formula  space group  system  theory  result
MgIr2Se4  Fd-3m  -  r2SCAN  ΔH<sub>f</sub> -0.64 eV atom⁻¹
rhombohedral Ta<sub>3</sub>TiO<sub>6</sub>  R-3, #148  -  r²SCAN+U  computed hydrostatic band-gap deformation potential (∂E<sub>g</sub>/∂ ln V) -0.64 eV; hydrostatic pressure coefficient of E<sub>g</sub> 3.7 meV per GPa; computed hydrostatic deformation potential of the lowest direct gap (dE_g^dir/dlnV) -1.32 eV
monoclinic HgSe<sub>3</sub>  C2, #5  temperature: 600, bands: hse06, carriers: electrons, doping: 19  phonons at Γ and the response to a field (r²SCAN+rVV10)  relative permittivity ε<sub>r</sub> (static, AMSET input) 15.3; effective polar-mode energy E<sub>po</sub> 11 meV
layered perovskite lanthanum dititanate  P2<sub>1</sub>, #4  -  SCAN  magnetic moment per atom 0.00 μB per atom